Task: estimate the optPBE-vdW result for Zr3S5Te (space group P3m1, no. 156).
Answer: theoretical energy band gap 0.00 eV

Q: What does HSE give for ordered Sr0.5Ca0.5ClBr (space group P-1, no. 2)?
A: The theoretical energy band gap is 6.20 eV.

Q: What does LDA (VWN) give for TlAg2NaCl6 (space group R3, no. 146)?
A: The theoretical energy band gap is 0.63 eV.

Q: What does AM05+SOC give for Ni5Fe (space group P-6m2, no. 187)?
A: The theoretical energy band gap is 0.00 eV.

Q: What does HSE03+SOC give for RhMo3 (space group Pm-3n, no. 223) (on the lattice of Nb3Rh)?
A: The theoretical energy band gap is 0.00 eV.

Task: estimate the DFT-LDA result for SrOF (space group C2/m).
Answer: theoretical energy band gap 3.14 eV

Task: estimate the HISS+SOC result for kesterite CZTSe (space group I-4, no. 82).
Answer: theoretical energy band gap 1.09 eV
In the lab, it shows a band gap of 1.05 eV (single crystal, electrolyte electroreflectance).

Q: What does TM give for AlRhMg (space group P-62m, no. 189)?
A: The theoretical energy band gap is 0.00 eV.

Q: What does TPSS give for ordered PbS0.75Te0.25 (space group Amm2, no. 38)?
A: The theoretical energy band gap is 0.47 eV.

Q: What does optB86b-vdW give for ordered Cd0.4Zn0.6S0.6Te0.4 (space group R3m, no. 160)?
A: The theoretical energy band gap is 0.00 eV.

Task: estimate the HSE result for fluorite-type PtAl2 (space group Fm-3m) (-1.2% uniaxial strain along [111]).
Answer: theoretical energy band gap 0.00 eV
In experiments on unstrained PtAl2 (Fm-3m), the band gap is 0 eV (a metal, no gap).

Task: estimate the HSE result for Al6BAs7 (space group R3m, no. 160).
Answer: theoretical energy band gap 1.04 eV

Q: What does HSE give for Rh2CuTi3 (space group P4/mmm, no. 123)?
A: The theoretical energy band gap is 0.00 eV.

Q: What does HSE give for CsCl-type cobalt aluminide (+4.5% shear strain between [001] and [110])?
A: The theoretical energy band gap is 0.00 eV.
Measurements on unstrained CoAl (Pm-3m) find a band gap of 0 eV (metallic, no gap).

Task: estimate the GGA-PBEsol result for magnesium orthosilicate (space group I-42d, no. 122) (at 3 GPa).
Answer: theoretical energy band gap 4.87 eV
Experiment gives Mg2SiO4 (forsterite, Pnma) at ambient pressure a band gap of 8.7 eV (300 K, normal-incidence specular reflectance).

Q: What does GGA-PBEsol give for Ta6O (space group C2/m, no. 12) (+2.4% biaxial strain in the (001) plane)?
A: The theoretical energy band gap is 0.00 eV.